Computed values

Ga6AlP7 [I-4m2], In substituting for Ga (site 1 of 3), 16.7% In / SOGGA11-X / theoretical largest energy gap near the Fermi level 3.971 eV / theoretical electronic gap between occupied and empty levels 3.971 eV
wolframite-type ZnMoO$_{4}$, Ir incorporated on the Zn sublattice (Ir$_{Zn}$), 1 out of 4 / hybrid DFT (HSE06) (remark: doubtful) / theoretical largest energy gap near the Fermi level 1.645 eV [observed: undoped ZnMoO4 (wolframite, P2/c): band gap = 3.22 eV]